First-principles data

When InGaAlBAs3N (space group P1) is calculated with optB88-vdW (remark: doubtful: it includes the strain energy of another functional's geometry), the enthalpy of mixing ΔH_mix from the I-4 end members InGaAlBAs4 and InGaAlBN4 is 109.7 meV/atom.